DFT results

[r2SCAN] Ag₄ZrTe₃S (space group Cm), lattice parameters set to Ag₄TiTe₃S values: lowest q = 0 optical phonon frequency ν_opt (minus sign if imaginary) = 27.05 cm-1
[PET-OMat-S (machine-learned potential)] Co₃Ag₂Ru₃ (space group P3m1) (remark: not the ground state): lowest q = 0 optical phonon frequency ν_opt (minus sign if imaginary) = 36.75 cm-1
[rVV10] TaMoSe₂Te₂ (space group P3m1), ε_biax = +0.8% in the (0001) plane: lowest q = 0 optical phonon frequency ν_opt (minus sign if imaginary) = 18.51 cm-1
[GFN1-xTB (tight binding)] titanium(II) oxide (space group P-62m): lowest q = 0 optical phonon frequency ν_opt (minus sign if imaginary) = 173.8 cm-1
[PBEsol] Cs₃TeF (space group Pm-3m): lowest q = 0 optical phonon frequency ν_opt (minus sign if imaginary) = 31.98 cm-1
[r2SCAN] MnCo₅Ni₂ (space group I4/mmm), lattice parameters set to MnCo₅Pt₂ values: lowest q = 0 optical phonon frequency ν_opt (minus sign if imaginary) = 95.17 cm-1
[HSE06] Ba₂LuWO₆ (space group C2/m): lowest q = 0 optical phonon frequency ν_opt (minus sign if imaginary) = 97.28 cm-1
[HSE06] La₃Ga₂ (space group I4/mmm), lattice parameters set to La₃Cd₂ values: lowest q = 0 optical phonon frequency ν_opt (minus sign if imaginary) = 47.59 cm-1
[r2SCAN] LuScV₂O₈ (space group I-4m2): lowest q = 0 optical phonon frequency ν_opt (minus sign if imaginary) = 96.54 cm-1
[LDA] Ir₂Si (space group P-62m): lowest q = 0 optical phonon frequency ν_opt (minus sign if imaginary) = -54.88 cm-1
[r2SCAN] NaBaSeF (space group P4/nmm), lattice parameters set to NaBaTeF values: lowest q = 0 optical phonon frequency ν_opt (minus sign if imaginary) = 25.67 cm-1, mean high-frequency relative permittivity = 3.660, zero-frequency electronic refractive index (directional average) = 1.913, optical birefringence (extraordinary minus ordinary) = -0.082
[PBEsol] ordered Sc₀.₅In₀.₅N (space group P3m1): lowest q = 0 optical phonon frequency ν_opt (minus sign if imaginary) = 121.5 cm-1, mean high-frequency relative permittivity = 6.944, average lattice thermal conductivity at 300 K = 58.44 W/m-K, 300 K lattice thermal conductivity (LTC) transverse to the c axis = 67.07 W/m-K, phonon thermal conductivity along the c-axis at 300 K = 41.18 W/m-K, mean phonon thermal conductivity κph at 300 K, excluding phonon-isotope scattering = 58.71 W/m-K
[SevenNet-l3i5 (machine-learned potential)] LaBiSc2O6 (space group R3), on the lattice of LaBiAl2O6: lowest q = 0 optical phonon frequency ν_opt (minus sign if imaginary) = 95.00 cm-1
[PBEsol] Tl₂MnCl₅Br (space group I4mm): lowest q = 0 optical phonon frequency ν_opt (minus sign if imaginary) = 17.95 cm-1
[r2SCAN] In₂AlP₃ (space group C222₁): lowest q = 0 optical phonon frequency ν_opt (minus sign if imaginary) = 69.44 cm-1, average lattice thermal conductivity at 300 K = 26.93 W/m-K, mean phonon thermal conductivity κph at 300 K, excluding phonon-isotope scattering = 27.00 W/m-K
[PBEsol] AcSCl (space group F-43m), -1% biaxial strain in the (111) plane: lowest q = 0 optical phonon frequency ν_opt (minus sign if imaginary) = 158.1 cm-1, mean high-frequency relative permittivity = 4.884, zero-frequency electronic refractive index (directional average) = 2.210, optical birefringence (extraordinary minus ordinary) = 0.002